Simulation summary

triclinic CsTlZnB<sub>2</sub>O<sub>5</sub> (P-1) / DFT (r2SCAN) / mean surface energy of the equilibrium shape 0.19 J/m² / share of the equilibrium shape on its main form of face 54 % / flatness of the equilibrium shape 2.28 / elongation of the equilibrium shape 1.81 / sphericity of the equilibrium shape 0.71 / formation energy of a 5 nm particle -2.031 eV per atom